Calculated properties

Crystal  System  Functional  Remark  Total electron impact ionisation cross-section at 70 eV [Å²]  Total electron impact ionisation cross-section at 100 eV [Å²]  Total electron impact ionisation cross-section at 200 eV [Å²]  Total electron impact ionisation cross-section at 500 eV [Å²]  Total electron impact ionisation cross-section at 1000 eV [Å²]
gaseous GaCp3  name: tris(cyclopentadienyl)gallium  binary-encounter-Bethe (BEB) theory on G0W0 levels//ωB97X-D3(BJ)  not checked against measurements  40.4  39.0  30.7  18.1  11.0